{"compound": "CuTiGe", "space_group": "No. 129", "system": "on the lattice of ZrCuGe", "method": "r2SCAN+SOC", "electronic DOS in a window of about ±0.2 eV centered on the Fermi energy [states/eV per atom]": 0.565}
{"compound": "AgCd3Ba2", "space_group": "No. 166", "system": "on the lattice of Ba2Mg3Ag", "method": "PBEsol", "electronic DOS in a window of about ±0.2 eV centered on the Fermi energy [states/eV per atom]": 0.910, "direction-averaged ωp [eV]": 3.805, "basal-plane Drude plasma energy ħω_p [eV]": 3.883, "unscreened plasma frequency along c [eV]": 3.644, "direction-averaged resistivity scaling figure of merit (ρ0λ) [10⁻¹⁶ Ω m²]": 14.70, "bulk resistivity × MFP, basal plane [10⁻¹⁶ Ω m²]": 14.24}
{"compound": "AlCr3", "space_group": "No. 223", "method": "HSE06", "electronic DOS in a window of about ±0.2 eV centered on the Fermi energy [states/eV per atom]": 0.539}
{"compound": "Zr4GeSi", "space_group": "I422", "system": "-3% biaxial strain in the (100) plane", "method": "PBEsol", "electronic DOS in a window of about ±0.2 eV centered on the Fermi energy [states/eV per atom]": 0.474, "strain energy per atom [meV per atom]": 30.71, "average in-plane stress (tensile positive) [GPa]": -8.950}
{"compound": "VReS3Te", "space_group": "No. 156", "method": "optB88-vdW", "electronic DOS in a window of about ±0.2 eV centered on the Fermi energy [states/eV per atom]": 0.683, "spin polarization near EF [%]": -32.81, "max. atomic spin moment ms [μB]": 0.653}
{"compound": "Ti4C5", "space_group": "I4/m", "method": "LDA", "electronic DOS in a window of about ±0.2 eV centered on the Fermi energy [states/eV per atom]": 0.379}
{"compound": "TaGeSi", "space_group": "No. 12", "method": "SCAN", "electronic DOS in a window of about ±0.2 eV centered on the Fermi energy [states/eV per atom]": 0.264}
{"compound": "Ir8MoCr", "space_group": "No. 83", "method": "WC", "electronic DOS in a window of about ±0.2 eV centered on the Fermi energy [states/eV per atom]": 0.917, "spin polarization near EF [%]": 8.16, "max. atomic spin moment ms [μB]": 1.483}
{"compound": "Cu4YCa", "space_group": "No. 216", "method": "PBEsol", "electronic DOS in a window of about ±0.2 eV centered on the Fermi energy [states/eV per atom]": 0.608, "shear modulus (VRH average) [GPa]": 35.76, "Young's modulus (Voigt–Reuss–Hill average) [GPa]": 94.36, "elastic tensor component C11 [GPa]": 128.4, "elastic tensor component C12 [GPa]": 66.31, "elastic tensor component C44 [GPa]": 39.31}
{"compound": "Sc2GeTe4", "space_group": "No. 166", "method": "HLE17", "electronic DOS in a window of about ±0.2 eV centered on the Fermi energy [states/eV per atom]": 0.936}
{"compound": "Sc2C", "space_group": "No. 166", "system": "on the lattice of Y2C", "method": "LDA", "electronic DOS in a window of about ±0.2 eV centered on the Fermi energy [states/eV per atom]": 1.300, "average Fermi velocity [10⁵ m/s]": 1.884}
{"compound": "FeMnB2", "space_group": "No. 38", "method": "MS-B86bl", "electronic DOS in a window of about ±0.2 eV centered on the Fermi energy [states/eV per atom]": 0.419, "average Fermi velocity [10⁵ m/s]": 3.959, "spin polarization near EF [%]": -8.16, "max. atomic spin moment ms [μB]": 2.356}
{"compound": "IrRhZnGa", "space_group": "F-43m", "system": "+1.5% biaxial strain in the (110) plane", "method": "r2SCAN+SOC", "electronic DOS in a window of about ±0.2 eV centered on the Fermi energy [states/eV per atom]": 0.252, "average Fermi velocity [10⁵ m/s]": 8.701, "strain energy per atom [meV per atom]": 6.967, "average in-plane stress (tensile positive) [GPa]": 5.308}
{"compound": "Sm2SbO2", "space_group": "I4/mmm", "method": "r2SCAN", "electronic DOS in a window of about ±0.2 eV centered on the Fermi energy [states/eV per atom]": 1.179, "spin polarization near EF [%]": 88.92, "max. atomic spin moment ms [μB]": 5.036}
{"compound": "TaCoNiCu", "space_group": "Pmmm", "system": "on the lattice of TaRuNiCu", "method": "r2SCAN", "electronic DOS in a window of about ±0.2 eV centered on the Fermi energy [states/eV per atom]": 1.249, "average Fermi velocity [10⁵ m/s]": 1.907, "max. atomic spin moment ms [μB]": 0.000}
{"compound": "AlScMg2", "space_group": "No. 123", "method": "PBEsol", "electronic DOS in a window of about ±0.2 eV centered on the Fermi energy [states/eV per atom]": 0.558, "average Fermi velocity [10⁵ m/s]": 5.321}
{"compound": "CoAgP", "space_group": "No. 129", "method": "r2SCAN", "electronic DOS in a window of about ±0.2 eV centered on the Fermi energy [states/eV per atom]": 0.500, "spin polarization near EF [%]": 50.67, "max. atomic spin moment ms [μB]": 0.625}
{"compound": "Ag2MgSrSi2", "space_group": "No. 164", "method": "LDA", "electronic DOS in a window of about ±0.2 eV centered on the Fermi energy [states/eV per atom]": 0.381}
{"compound": "RbSi", "space_group": "No. 156", "method": "rev-vdW-DF2", "electronic DOS in a window of about ±0.2 eV centered on the Fermi energy [states/eV per atom]": 0.394}
{"compound": "MgSc2Cd", "space_group": "Fm-3m", "system": "on the lattice of MgSc2In", "method": "TPSS", "electronic DOS in a window of about ±0.2 eV centered on the Fermi energy [states/eV per atom]": 1.084, "average Fermi velocity [10⁵ m/s]": 2.375}
{"compound": "CuRu4Ta3", "space_group": "No. 47", "system": "+3% uniaxial strain along [001]", "method": "HISS+SOC", "electronic DOS in a window of about ±0.2 eV centered on the Fermi energy [states/eV per atom]": 0.087, "strain energy per atom [meV per atom]": 13.19, "longitudinal stress in uniaxial tension (+) or compression (−) [GPa]": 9.491}
{"compound": "InZr3C", "space_group": "No. 221", "method": "r2SCAN-L", "electronic DOS in a window of about ±0.2 eV centered on the Fermi energy [states/eV per atom]": 0.501}
{"compound": "zincblende CoN", "system": "-3% uniaxial strain along [110]", "method": "LDA", "electronic DOS in a window of about ±0.2 eV centered on the Fermi energy [states/eV per atom]": 0.682, "average Fermi velocity [10⁵ m/s]": 5.093, "strain energy per atom [meV per atom]": 4.664, "longitudinal stress in uniaxial tension (+) or compression (−) [GPa]": -5.405}
{"compound": "CuZr2H2", "space_group": "No. 139", "method": "vdW-DF2", "electronic DOS in a window of about ±0.2 eV centered on the Fermi energy [states/eV per atom]": 0.759}